{"formula": "cubic BAs", "sg": "F-43m", "xc": "r²SCAN+rVV10", "calculated Eg [eV]": 1.33, "measured": "band gap = 1.82 eV (zincblende)"}
{"formula": "rhombohedral HfIn", "sg": "R3̄m", "xc": "DFT-r2SCAN", "ΔHf [eV/atom]": -0.12}
{"formula": "rhombohedral Zr₃TaC₄", "sg": "R3̄m", "xc": "DFT-r2SCAN", "ΔHf [eV/atom]": -0.95}
{"formula": "monoclinic lithium indium tungstate", "sg": "C2/c", "xc": "DD-r²SCANH with spin-orbit coupling", "DD-r2SCANH minimum direct gap minus fundamental gap [eV]": 0.12}
{"formula": "KInSe2", "sg": "I-42d", "case": "(110) surface", "xc": "DFT-r2SCAN", "VBM depth below vacuum [eV]": 5.37}
{"formula": "rhombohedral Sc₅Ti₃N₈", "sg": "R3̄m", "xc": "DFT-r2SCAN", "London magnetic penetration depth of the defect-free crystal (r2SCAN plus any SOC correction) [nm]": 44, "ξ_clean (r²SCAN, incl. spin-orbit coupling correction, if any) [nm]": 1165, "λ × mean-squared phonon energy from r2SCAN (SOC correction included, if any) [meV²]": 932, "ω_log (r2SCAN, with any SOC correction) [meV]": 42.2}
{"formula": "cubic cobalt", "sg": "Fm3̄m", "xc": "DFT-r2SCAN", "shear modulus [GPa]": 107, "Young's modulus E [GPa]": 276, "measured": "Young's modulus = 199.7 GPa (β (fcc), 298 K); Co (ε, hexagonal, P63/mmc): shear modulus = 76 GPa"}
{"formula": "orthorhombic Bi₂GeO₅", "sg": "Cmc2₁", "xc": "Boltzmann equation in r²SCAN+rVV10", "off-diagonal share of the lattice thermal conductivity at 300 K from r2SCAN Boltzmann transport [%]": 21.78, "r2SCAN Boltzmann-transport lattice thermal conductivity anisotropy (highest/lowest direction) at 300 K": 1.77, "r2SCAN BTE phonon thermal conductivity κph in the direction of poorest heat conduction at 300 K [W m⁻¹ K⁻¹]": 1.29, "mean relative phonon linewidth at 300 K (BTE, r2SCAN) [%]": 4.18, "orientation-averaged phonon thermal conductivity at 300 K from r²SCAN Boltzmann transport calculations [W m⁻¹ K⁻¹]": 1.79, "orientationally averaged lattice contribution to the thermal conductivity for a crystallite size of 20 nm at 300 K (vdW-corrected r2SCAN) [W m⁻¹ K⁻¹]": 1.215}
{"formula": "trigonal Cd₂SeS", "sg": "P3m1", "xc": "strained cells' levels (r²SCAN, without spin-orbit coupling)", "electron deformation potential [eV]": 4.0}
{"formula": "orthorhombic Ba₂Cd₃Sn", "sg": "Fmmm", "xc": "DFT-r2SCAN", "magnetization M [Bohr magnetons per atom]": 0.00}
{"formula": "Mg3Zr5", "sg": "Pmm2", "xc": "DFT-r2SCAN", "volume [Å3/atom]": 22.9}
{"formula": "In2V2O7", "sg": "C2/m", "xc": "r²SCAN+U", "remark": "without scattering by spins", "κL along a at 300 K (BTE, r2SCAN+U) [W m⁻¹ K⁻¹]": 4.52, "b-axis lattice thermal conductivity κl at T = 300 K from Boltzmann transport theory at the r²SCAN+U level [W m⁻¹ K⁻¹]": 4.34, "κL along c at 300 K (r2SCAN+U, phonon BTE) [W m⁻¹ K⁻¹]": 4.64, "lattice thermal conductivity along the most conductive direction at 300 K (BTE, r2SCAN+U) [W m⁻¹ K⁻¹]": 4.71, "r2SCAN+U BTE mean phonon thermal conductivity at 300 K neglecting phonon-isotope scattering [W m⁻¹ K⁻¹]": 4.49}
{"formula": "ZrTi2N", "sg": "Cmmm", "xc": "DFT-r2SCAN", "magnetization M [Bohr magnetons per atom]": 0.00}
{"formula": "tetragonal Fe₂NiB", "sg": "I4̄", "case": "(110)-oriented surface", "xc": "DFT-r2SCAN", "surface energy [J m⁻²]": 2.35}
{"formula": "tetragonal MgBeSn₂P₄", "sg": "I4̄", "xc": "AMSET without the carriers' screening of phonons (r²SCAN's bands fitted to HSE06's, with spin-orbit coupling)", "n-type carrier mobility at 600 K computed with AMSET [cm2/V·s]": 84, "(S²σ)_max (n-type, T = 600 K, AMSET) [μW/(cm K²)]": 41.5, "S (AMSET, ne = 10¹⁹ cm⁻³, T = 600 K) [uV/K]": -399, "maximum figure of merit zT under electron doping at 600 K using an assumed lattice thermal conductivity": 1.12, "μe (AMSET, 600 K, second-best axis) [cm2/V·s]": 103, "Fröhlich scattering rate for electrons in the pristine material at 600 K [per ps]": 44.8}
{"formula": "monoclinic TlBSe₃", "sg": "Cc", "xc": "r²SCAN+rVV10", "lattice thermal conductivity along the most conductive direction at 300 K (BTE, r2SCAN) [W m⁻¹ K⁻¹]": 0.68}